Computed values

Task: estimate the DFT-PBEsol result for the Hf5Ru6Sn (001) surface in Immm (film thickness 20.4 Å).
Answer: average DOS within approximately ±0.2 eV of the Fermi level 0.389 states/eV per atom

Task: estimate the vdW-DF-C09 result for the AuCu2Zn (110) surface in Pmm2 (film thickness 6.5 Å) (remark: doubtful).
Answer: average DOS within approximately ±0.2 eV of the Fermi level 0.368 states/eV per atom

Q: What does DFT-PBEsol give for the (100) surface of Sc2FeAl4Ge2 in I4/mmm (4.0 Å film)?
A: The average DOS within approximately ±0.2 eV of the Fermi level is 0.630 states/eV per atom, the spin polarisation in the vicinity of the Fermi level is 4.59 % and the largest local magnetic moment (spin contribution) is 1.436 μB.

Q: What does HSE03 give for the Ti3CuZn2 (110) surface in P4/mmm (film thickness 7.8 Å)?
A: The average DOS within approximately ±0.2 eV of the Fermi level is 1.022 states/eV per atom.

Task: estimate the optB88-vdW result for the (001) surface of Ti2As in I4/mmm (21.1 Å film).
Answer: average DOS within approximately ±0.2 eV of the Fermi level 0.928 states/eV per atom

Task: estimate the DFT-r2SCAN result for the LaCo2Ga5 (100) surface in Immm (film thickness 4.0 Å).
Answer: average DOS within approximately ±0.2 eV of the Fermi level 0.626 states/eV per atom

Q: What does DFT-HSE06 give for the Hf4SnC2Se (11-20) surface in P-6m2 (film thickness 6.7 Å)?
A: The average DOS within approximately ±0.2 eV of the Fermi level is 0.363 states/eV per atom.

Task: estimate the HSE12s result for the FePt2 (001) surface in I4/mmm (film thickness 11.3 Å).
Answer: average DOS within approximately ±0.2 eV of the Fermi level 0.372 states/eV per atom, spin polarisation in the vicinity of the Fermi level -24.62 % and largest local magnetic moment (spin contribution) 3.621 μB

Q: What does DFT-r2SCAN give for the Y2PdCuAl4 (010) surface in Amm2 (film thickness 10.6 Å)?
A: The average DOS within approximately ±0.2 eV of the Fermi level is 0.441 states/eV per atom.

Q: What does DFT-HSE06 give for a (100) thin film of CaPdAuGa2 (slab thickness of about 8 Å, indexed in the ordered cell, Au atoms nearest the surface replaced with Cd)?
A: The average DOS within approximately ±0.2 eV of the Fermi level is 0.422 states/eV per atom.

Task: estimate the vdW-DF-cx result for the (11-20) surface plane of PdTe (palladium monotelluride) in R3m (film thickness 16.6 Å).
Answer: average DOS within approximately ±0.2 eV of the Fermi level 0.399 states/eV per atom

Task: estimate the DFT-HSE06 result for the Hf4GePN2 (11-20) surface in P-6m2 (film thickness 4.9 Å).
Answer: average DOS within approximately ±0.2 eV of the Fermi level 0.258 states/eV per atom